Calculated properties

rev-vdW-DF2 run on HCOO adsorbed on Ru(0001) precovered with 1.3 hfac per nm², 1.59 nm² cell, hfac: hexafluoroacetylacetonate (remark: this method missed its lab check on clean surfaces) finished: formation energy taking H2O(g), CH4(g) and H2(g) as reference states = 0.55 eV
HISS run on O interstitial close to the Si(001)/Si2N2O interface, EF at the VBM of Si, vs. O2 molecules, 0.3 Å into the Si from interface 2, bonded to 2 Si (charge 0) and 2 Si (charge -2) (remark: one site in one model; its rebonding leaves an atom further out short of a bond; the defect moves or rebonds away from this site; not checked against measurements) finished: formation energy of the -1 charge state = -0.79 eV
RPBE//rev-vdW-DF2 run on adsorbed CH3C(CH3)N on Al-terminated NiAl(100) (remark: the same calculation in rev-vdW-DF2 missed its lab check) finished: formation energy taking CH4(g), NH3(g) and H2(g) as reference states = 2.09 eV
RPBE//rev-vdW-DF2 run on Ti(CH3)2 adsorbed on Si/Ti-terminated Ti5Si3(0001) (remark: the same calculation in rev-vdW-DF2 missed its lab check; the program warned about an electronic state) finished: formation energy relative to Ti(s), CH4(g) and H2(g) = 0.49 eV
HISS run on oxygen vacancy (V_O) close to the interface between amorphous HfO2 and amorphous In2O3, layer: amorphous HfO2, distance from interface 1: 1.0 Å, bonded atoms: 3 Hf + 1 In, Fermi level: VBM of a-In2O3, reference: O2 molecules (remark: one site in one model; not converged with the cell's size; a lower structure may be missing; not checked against measurements) finished: formation energy of the +2 charge state = -1.91 eV
r2SCAN+rVV10//rev-vdW-DF2 run on SiH3SiH2SiH2/Si-terminated NbSi2(10-12) with an Br precoverage of 6.5 nm⁻², 1.53 nm² of surface per periodic cell (remark: the same calculation in rev-vdW-DF2 missed its lab check on clean surfaces; the surface itself rearranges; an adsorbed state may be short-lived) finished: formation energy relative to SiH4(g) and H2(g) = -0.27 eV, change in adsorbate binding energy from the clean surface (positive = weakened, negative = strengthened) = 1.48 eV
DFT (r2SCAN) run on a Si vacancy near the interface of SiO2 on Si(111), 0.7 Å into the Si from interface 2, at a site bonded to 1 O + 3 Si, Fermi level at the VBM of Si, against Si (remark: one site in one model; not converged with the cell's size; not checked against measurements) finished: formation energy of the 0 charge state = 3.28 eV
optB88-vdW//rev-vdW-DF2 run on CH2CH(CH)O(ads) on Rh(100) (remark: the same calculation in rev-vdW-DF2 missed its lab check) finished: formation energy taking CH4(g), H2O(g) and H2(g) as reference states = 2.98 eV
optB88-vdW//rev-vdW-DF2 run on CH2CH2I adsorbed on Mo(110) precovered with 1.8 CH2CHCHCH2 per nm², 1.12 nm² cell (remark: the same calculation in rev-vdW-DF2 missed its lab check on clean surfaces; an adsorbed state may be short-lived; the layer has a lower arrangement that the search missed) finished: formation energy taking CH4(g), HI(g) and H2(g) as reference states = 0.31 eV
optB88-vdW//rev-vdW-DF2 run on Al(iPr-amd)Cl adsorbed on Al-terminated Ni2Al3(10-11), iPr-amd: N,N'-diisopropylacetamidinate (remark: the same calculation in rev-vdW-DF2 missed its lab check) finished: formation energy relative to Al(s), CH4(g), NH3(g), HCl(g) and H2(g) = 2.03 eV
optB88-vdW//rev-vdW-DF2 run on atomic H coadsorbed with 5.0 preadsorbed CH3C per nm² on Ir(111), 1.61 nm² of surface per periodic cell (remark: the same calculation in rev-vdW-DF2 missed its lab check on clean surfaces) finished: ΔE_form, H2(g) reference = -0.42 eV
DFT (r2SCAN) run on vacant Ga site near the interface of pseudomorphic Al0.25Ga0.75N on GaN(0001), 6.2 Å into GaN from interface 1, Ga-face (0001) GaN against Al0.25Ga0.75N, site bonded to 4 N, EF at the GaN VBM, μ_Ga from α-Ga (remark: one site in one model; the defect moves or rebonds away from this site; not checked against measurements) finished: formation energy of the +4 charge state = 7.49 eV, formation energy of the +3 charge state = 7.09 eV, formation energy of the +2 charge state = 7.42 eV
HISS run on V_O near the interfaces of a HfO2/SiO2 bilayer on Si(001), 0.8 Å into the amorphous SiO2 from interface 3, the second interface of SiO2 with HfO2, at a site bonded to 2 Hf + 1 Si, Fermi level at the VBM of Si, against O2 molecules (remark: one site in one model; the defect moves or rebonds away from this site; not converged with the cell's size; not checked against measurements) finished: formation energy of the 0 charge state = 5.59 eV
optB88-vdW//rev-vdW-DF2 run on Al(CH3)2Cp adsorbed on Al-terminated D023-ZrAl3(110) (remark: the same calculation in rev-vdW-DF2 missed its lab check; some starts fell apart, so it may be short-lived) finished: formation energy (against Al(CH3)2Cp(g)) = -1.38 eV, formation energy relative to Al(s), CH4(g) and H2(g) = 5.47 eV
HSE06 (relaxed in HSE06) run on fluorine substituting for oxygen in amorphous indium gallium oxide with In:Ga = 2:1, relative to half a molecule each of F2 and O2, electron chemical potential at the CBM, O site with original nearest neighbours Ga at 1.87, 1.89 Å and In at 2.41, 2.47 Å (remark: a learned potential made the glass; not checked against measurements; one site in one model; includes a lasting rearrangement of the glass) finished: energy required to form the defect in charge state +1 = -0.44 eV
rev-vdW-DF2 run on CuH adsorbate on Al/Cu-terminated η2-CuAl(001) slab (axes b < c < a) (remark: this method missed its lab check) finished: reaction energy for formation from Cu(s) and H2(g) = -0.18 eV
HISS run on Ge vacancy near the interface of coherently strained Ge on Si(001), 0.7 Å into the Ge from interface 1, at a site bonded to 2 Ge + 2 Si, Fermi level at the VBM of Ge, against Ge (remark: one site in one model; not checked against measurements) finished: formation energy of the 0 charge state = 3.37 eV, formation energy of the -1 charge state = 3.54 eV, formation energy of the -2 charge state = 3.97 eV
HISS run on interstitial O near the interface of amorphous HfO2 on monolayer WSe2, 6.8 Å into the amorphous HfO2 from interface 2, bonded to 2 Hf + 1 O at charge 0, bonded to 3 Hf at charge -2, Fermi level at the VBM of monolayer WSe2, against O2 molecules (remark: one site in one model; not checked against measurements) finished: formation energy of the 0 charge state = 0.93 eV
DD-PBE0 run on fluorine substituting for oxygen in amorphous indium zinc oxide with In:Zn = 1:3, relative to half a molecule each of F2 and O2, electron chemical potential at the CBM, O site with original nearest neighbours Zn at 1.99, 2.02 Å and In at 2.13, 2.30 Å (remark: a learned potential made the glass; not checked against measurements; one site in one model; includes a lasting rearrangement of the glass) finished: energy required to form the defect in charge state +1 = -1.07 eV
HISS run on interstitial-type In defect near the boundary of non-crystalline HfO2 on non-crystalline In3GaZn2O8, 1.0 Å into the amorphous HfO2 from interface 1, bonded to 4 O at charge +3, bonded to 1 In + 3 O at charge +1, Fermi level at the VBM of amorphous In3GaZn2O8, against tetragonal In (remark: one site in one model; includes a wider rearrangement of the stack; a hybrid's energy for a metal is a doubtful reference; not checked against measurements) finished: formation energy of the +1 charge state = -2.71 eV
r2SCAN+rVV10//rev-vdW-DF2 run on AlH(CH3) adsorbed on the (111) face of Al3Sc terminated by both aluminum and scandium and already bearing 10.3 scandium adatoms per square nanometer, 1.16 nm² of surface per periodic cell (remark: the same calculation in rev-vdW-DF2 missed its lab check on clean surfaces; may include the slab's own magnetism; an adsorbed state may be short-lived) finished: reaction energy for formation from Al(s) and CH4(g) = -0.75 eV
rev-vdW-DF2 run on SiIOCH3/HfSi(210) (Si termination, lattice parameters b < c < a) (remark: this method missed its lab check) finished: formation energy relative to CH4(g), H2O(g), SiH4(g), HI(g) and H2(g) = -1.99 eV
HSE06 (relaxed in HSE06) run on O interstitial in amorphous In-Ga-Zn-O (In:Ga:Zn = 1:3:2), at a site where it rests at charge 0 as a peroxide ion, with O bonded to Ga at 1.88 Å, Zn at 2.05 Å, and O bonded to Zn at 2.13 Å, In at 2.21 Å, Fermi level at the conduction band minimum, against ½O2 (remark: a learned potential made the glass; not checked against measurements, and a related check on crystals missed; one site in one model; includes a lasting rearrangement of the glass) finished: energy required to form the defect in charge state 0 = 0.84 eV, energy required to form the defect in charge state -2 = -1.36 eV
HISS run on interstitial H near the interface of pseudomorphic In0.5Ga0.5As on InP(001), 1.1 Å into the InP from interface 1, bonded to 1 P at charge +1, bonded to 2 In at charge -1, Fermi level at the VBM of In0.5Ga0.5As, against H2 molecules (remark: one site in one model; not checked against measurements) finished: formation energy of the 0 charge state = 1.72 eV, formation energy of the -1 charge state = 2.40 eV
rev-vdW-DF2 run on SiH2CH3 adsorbed on Si-terminated PtSi(011) (axes b < a < c) precovered with 3.8 CH2CHCH2 per nm², 1.58 nm² of surface per periodic cell (remark: this method missed its lab check on clean surfaces) finished: formation energy taking CH4(g), SiH4(g) and H2(g) as reference states = -0.27 eV, change in adsorbate binding energy from the clean surface (positive = weakened, negative = strengthened) = 0.50 eV
rev-vdW-DF2 run on SiH2I adsorbed on the Si-terminated (011) surface of MnP-type RhSi (axes b < a < c) with 8.2 I per nm² adsorbed beforehand, 1.58 nm² of surface per periodic cell (remark: this method missed its lab check on clean surfaces; the layer rearranges into a higher form than its reference, and a lower one may exist; an adsorbed state may be short-lived) finished: formation energy taking SiH4(g), HI(g) and H2(g) as reference states = -0.17 eV, change in adsorbate binding energy from the clean surface (positive = weakened, negative = strengthened) = 2.15 eV
HISS run on nitrogen-on-oxygen substitutional defect in amorphous indium-gallium-zinc oxide (In:Ga:Zn molar ratio of 3:1:2), O position, pre-defect bond distances (Å): 1.93 (Zn), 2.17 (In), 2.22 (Zn), 2.26 (In), EC − EF = 0, ref. ½N2 and ½O2 (remark: a learned potential made the glass; not checked against measurements, and a related check on crystals missed; one site in one model; includes a lasting rearrangement of the glass) finished: energy required to form the defect in charge state +1 = 5.98 eV
DFT (r2SCAN) run on Ga_Si near the interface of the SiO2-capped polar faces of Al0.25Ga0.75N, 1.2 Å into the amorphous SiO2 from interface 2, the N face, (000-1), of Al0.25Ga0.75N against SiO2, at a site bonded to 1 N + 3 O, Fermi level at the VBM of Al0.25Ga0.75N, against α-Ga and Si (remark: one site in one model; not checked against measurements) finished: formation energy of the 0 charge state = 4.05 eV, formation energy of the -1 charge state = 4.28 eV
hybrid DFT (HSE06) run on N_O near the Al2O3/GaN(0001) interface, 1.8 Å into the amorphous Al2O3 from interface 2, the N face, (000-1), of GaN against Al2O3, at a site bonded to 3 Al, Fermi level at the VBM of GaN, against N2 molecules and O2 molecules (remark: one site in one model; includes a wider rearrangement of the stack; not checked against measurements) finished: formation energy of the +2 charge state = 4.07 eV
hybrid DFT (HSE06) run on C-on-Si substitutional center near the interface of SiO2 with the polar basal planes of 4H-SiC, 5.2 Å into the amorphous SiO2 from interface 2, the C face, (000-1), of 4H-SiC against SiO2, at a site bonded to 4 O, Fermi level at the VBM of 4H-SiC, against graphite and Si (remark: one site in one model; not converged with the cell's size; not checked against measurements) finished: formation energy of the -2 charge state = 15.48 eV
DFT (r2SCAN) run on Al-site Zn near the a-Al2O3/a-InGaZn4O7 interface, 0.9 Å into the amorphous Al2O3 from interface 2, at a site bonded to 5 O, Fermi level at the VBM of amorphous InGaZn4O7, against hcp Zn and fcc Al (remark: one site in one model; not converged with the cell's size; not checked against measurements) finished: formation energy of the -1 charge state = 5.77 eV
HISS run on interstitial-type O defect near the boundary of non-crystalline HfO2 on non-crystalline InGaZn4O7, 0.3 Å into the amorphous HfO2 from interface 2, bonded to 1 O at charge +2, bonded to 1 Hf + 1 In + 1 Zn at charge -2, Fermi level at the VBM of amorphous InGaZn4O7, against O2 molecules (remark: one site in one model; the defect moves or rebonds away from this site; not converged with the cell's size; not checked against measurements) finished: formation energy of the 0 charge state = 0.82 eV